First-principles data

crystal & symmetry & case & experiment & theory & remark & phonon-limited resistivity at 300 K [μΩ cm] \\
\hline
Ta$_2$Hf$_2$CN$_3$ & P3m1 & on the lattice of Hf2Zr2CN3 & - & DFT-PBEsol & - & 59 \\
ZnMo$_4$SiC$_2$ & P$\bar{6}$m2 & - & - & DFT-r2SCAN & - & 58 \\
Be5Zr & P6/mmm & - & - & DFT-PBEsol & - & 31 \\
Al & Fm-3m & +3.38% shear strain between [001] and [110] & unstrained Al (fcc, Fm-3m): resistivity 2.7 μΩ cm (bulk) & DFT-r2SCAN & - & 2 \\
PtTa & P4/mmm & - & - & DFT-r2SCAN & - & 10 \\
Ru$_2$HfSb & P4/mmm & - & - & DFT-PBEsol & - & 44 \\
ScSrAs & P4/nmm & - & - & DFT-PBEsol & doubtful & 64 \\
ScLaSbTe & R3m & on the lattice of LaYSbTe & - & DFT-PBEsol & - & 28 \\
InTi$_2$N & R$\bar{3}$m & - & - & DFT-r2SCAN & - & 41 \\
WVC & P31m & - & - & DFT-PBEsol & - & 32 \\
SnNiCu & P4/nmm & - & - & DFT-PBEsol & - & 8 \\
AlPd & Pm$\bar{3}$m & on the lattice of PdCu & - & DFT-PBEsol & - & 6 \\